Computed values

* BiTa3O9 (Pnma): r2SCAN+rVV10 magnetic moment 0.00 μB per atom
* orthorhombic GaCu₂Ca₂ (Immm): rev-vdW-DF2 magnetic moment 0.00 μB per atom
* tetragonal AgGdTe₂ (P4̄2₁m): r2SCAN+rVV10 magnetic moment 0.00 μB per atom
* Ag2MgSiS4 (Pc): r2SCANh magnetic moment 0.00 μB per atom
* KCuSe2 (Pnma): rev-vdW-DF2 magnetic moment 0.00 μB per atom
* Ho4H9 (I4/mmm): r2SCAN (remark: 4f moments left out) magnetic moment 0.00 μB per atom
* tetragonal HgHo₂ (I4/mmm): rev-vdW-DF2 (remark: 4f moments left out) magnetic moment 0.30 μB per atom
* trigonal Zn₂MgN₂ (P3̄m1): r2SCAN+rVV10 magnetic moment 0.00 μB per atom
* YInSe2 (R-3m): r2SCAN magnetic moment 0.00 μB per atom
* tetragonal Hf₃Ba₄O₁₀ (I4/mmm): r2SCAN magnetic moment 0.00 μB per atom
* hexagonal MnTaGe (P6̄2m): r2SCAN (remark: the magnetic order is undecided) magnetic moment 0.27 μB per atom
* rhombohedral BiSbTe₃ (R3m): rev-vdW-DF2 magnetic moment 0.00 μB per atom
* triclinic Al₂CaSrSi₂N₆ (P1): rev-vdW-DF2 magnetic moment 0.00 μB per atom
* monoclinic InCdAgS₃ (Cc): r2SCAN+rVV10 magnetic moment 0.00 μB per atom
* AgCs₂SbCl₆ double perovskite (Fm3̄m): rev-vdW-DF2 magnetic moment 0.00 μB per atom
* cubic HfBa₆O₈ (Fm3̄m): r2SCAN magnetic moment 0.00 μB per atom